Simulation summary

Compound  System  Theory  Remark  Result
substitutional ruthenium on an tantalum site in a-TaC  average over sites  PBEsol on r2SCAN geometries  not checked against measurements; a learned potential made the glass; some hops don't start from their lowest state; sites were chosen for an easy hop of the host's atom  binding energy to a neighbouring Ta vacancy (positive if they attract) -0.30 eV; barrier to hop into a neighbouring Ta vacancy 0.84 eV; activation energy of the vacancy hop relative to Ta's own (barrier difference less binding) -0.32 eV
Al on Ta's site in amorphous Ta50N32O18  mean over sites  r2SCAN meta-GGA  not checked against measurements; a learned potential made the glass; some hops don't start from their lowest state; sites were chosen for an easy hop of the host's atom  binding energy to a neighbouring Ta vacancy (positive if they attract) 0.41 eV
substitutional titanium on an tantalum site in a-Ta₅₀C₂₅N₂₅  average over sites  PBEsol on r2SCAN geometries  not checked against measurements; a learned potential made the glass; sites were chosen for an easy hop of the host's atom  binding energy to a neighbouring Ta vacancy (positive if they attract) -0.14 eV; barrier to hop into a neighbouring Ta vacancy 0.83 eV; activation energy of the vacancy hop relative to Ta's own (barrier difference less binding) -0.35 eV
substitutional indium on an tantalum site in a-Ru₅₀Ta₅₀  average over sites  RPBE on r2SCAN geometries  not checked against measurements; a learned potential made the glass; only 2 sites gave a value; sites were chosen for an easy hop of the host's atom  binding energy to a neighbouring Ta vacancy (positive if they attract) 0.21 eV; barrier to hop into a neighbouring Ta vacancy 0.30 eV